orthorhombic NaTl₃Br₄ (space group Cmmm) (uniaxially strained by +1% along [010]) was studied in r2SCAN, where its lattice constant a equals 9.305 Å, its unit-cell parameter b equals 13.18 Å, its c equals 4.570 Å, its density equals 5.663 g/cc, its nearest-neighbor distance averaged over all atoms equals 3.194 Å and its shortest center-to-vertex distance in the Na coordination polyhedron equals 3.123 Å.
Within LDA, Sr2SeH2 (space group I4/mmm) is found to have a mean atomic volume of 19 Å³ per atom.
monoclinic CsK₂InCl₄ (space group P2/m) was studied in PBEsol (remark: without LO-TO splitting), where its highest optical phonon frequency at Γ equals 154 cm-1.
Within HSE06, monoclinic Mg₆SSe₂Te₃ (space group Pm) (+2.4% (100) biaxial strain) is found to have a calculated bandgap of 2.8 eV.
TaTiGe2Si2 (space group C2) was studied in r2SCAN, where its total EPC strength λ equals 0.271 and its average distance an electron travels between collisions at 300 K equals 14.48 nm.
Within r2SCAN, InGaAl2Sb4 (space group Pmm2) is found to have a mean atomic volume of 31 Å³ per atom.
Within r2SCAN, tetragonal CdIn₂SnAs₄ (space group I4̄2m) is found to have a lattice constant a of 6.127 Å, a c of 12.12 Å, a density of 5.551 g/cc, a nearest-neighbor distance averaged over all atoms of 2.633 Å and a mean interatomic distance between indium and its 4 nearest neighbouring atoms of 2.648 Å.
Within PET-MAD-S 1.6 (machine-learned potential), LiSbF6 (space group Fm-3m) is found to have an arithmetic mean of the Voigt and Reuss shear moduli of 17.65 GPa, a polycrystalline Young's modulus (Hill) of 45.33 GPa, a second-order elastic constant C11 of 64.69 GPa, a second-order elastic constant C12 of 20.10 GPa, a second-order elastic constant C44 of 15.09 GPa and a Hill-averaged Poisson ratio of 0.284.
trigonal SrMg₂AsP (space group P3m1) (1/1 SL) was studied in SOGGA, where its formation energy per atom equals -0.9 eV atom⁻¹.
Within r2SCAN, tetragonal MgHfPd (space group P4/nmm) is found to have a density of electronic states g(E) within roughly 0.2 eV on either side of the Fermi level of 0.519 states/eV per atom.
Within r2SCAN, rhombohedral Ta₅Nb₂ (space group R3̄m) is found to have a density of electronic states g(E) within roughly 0.2 eV on either side of the Fermi level of 1.312 states/eV per atom.
Within SG4, tetragonal ScAu₄ (space group I4/m) is found to have a lowest q = 0 optical phonon frequency ν_opt (minus sign if imaginary) of 80.98 cm-1.